First-principles data

Within rev-vdW-DF2, a layer of adsorbed CH3O on the Si-terminated IrSi(011) slab (axes labelled so that b < a < c) (periodic surface cell of 1.57 square nanometres) (remark: not checked against measurements) is found to have an average formation energy per adsorbate at a coverage of 0.6 nm⁻², relative to gas-phase CH4, H2O and H2 of -0.21 eV, an average formation energy per adsorbate at a coverage of 2.5 nm⁻², relative to gas-phase CH4, H2O and H2 of -0.22 eV, an average formation energy per adsorbate at a coverage of 3.8 nm⁻², relative to gas-phase CH4, H2O and H2 of -0.22 eV and an average formation energy per adsorbate at a coverage of 5.1 nm⁻², relative to gas-phase CH4, H2O and H2 of -0.22 eV. CN* on Al/Sc-terminated Al3Sc(111) (periodic surface cell of 1.16 square nanometres) was studied in optB88-vdW//rev-vdW-DF2 (remark: not checked against measurements; the surface itself rearranges; at best metastable in rev-vdW-DF2; may be far too high, as forms that rebuild the surface were set aside), where its average formation energy per adsorbate at a coverage of 10.3 nm⁻², relative to gas-phase CH4, NH3 and H2 equals 2.10 eV.